First-principles data

Q: What does r2SCAN+rVV10 give for the etch step (*O)3SiF + CH3F(g) → (*O)2SiF2 + *OCH3 (CH3F breaking the Si-O back bond) on amorphous SiO2 surface bearing 4.1 OH per square nanometer (Si site with initial bond lengths Si-F 1.58 Å and Si-O 1.60, 1.61, 1.63 Å, breaking the 1.63 Å bond, 1.45 nm² cell) (remark: one patch of a glass that a learned potential made; one site of one small amorphous model; the reference surface relaxed to a lower form; the surface is metastable, as it has a lower form)?
A: The d(Si–F) of the new bond in the product is 1.57 Å and the d(O–C) of the new bond in the product is 1.43 Å.

Task: estimate the r2SCAN+rVV10 result for the etch step (*Si)2(*SiH)SiH + HF(g) → (*Si)(*SiH)SiHF + *SiH (HF breaking the Si-Si back bond) on H-terminated Si(100)-(2×1), one H per dimer atom (surface area of 1.18 nm² per cell).
Answer: bond length of the newly formed Si–F bond in the product state 1.61 Å and bond length of the newly formed Si–H bond in the product state 1.48 Å

Task: estimate the r2SCAN+rVV10 result for the etch step (*N)2(*NH)Si(OH) + HF(g) + HF(g) → (*N)2SiF(OH)···*NH2 + HF(g) (HF adding across the Si-N back bond (to *NH), with a second HF as the proton's relay) on β-Si3N4(0001) (OH: 6.0 nm⁻², NH: 6.0 nm⁻²) (simulation cell of 1.50 nm²) (remark: the surface is metastable, as it has a lower form).
Answer: d(Si–F) of the new bond in the product 1.71 Å and d(N–H) of the new bond in the product 1.03 Å

Q: What does r2SCAN+rVV10 give for the etch step (*Ge)(*GeH)(*Si)Si(OH) + HF(g) + HF(g) → (*GeH)(*Si)SiF(OH) + *GeH + HF(g) (HF breaking the Si-Ge back bond, with a second HF as the proton's relay) on slab of Si0.5Ge0.5(100) with OH and H bonded to the Si and Ge atoms of each dimer, respectively, on alternating sides of the row (Si site with initial bond lengths Si–O 1.66 Å, Si–Si 2.36 Å, Si–Ge 2.39 and 2.47 Å, cleavage of the 2.39 Å bond, 1.22 nm² surface cell) (remark: one random arrangement of the alloy)?
A: The d(Si–F) of the new bond in the product is 1.61 Å and the d(Ge–H) of the new bond in the product is 1.53 Å.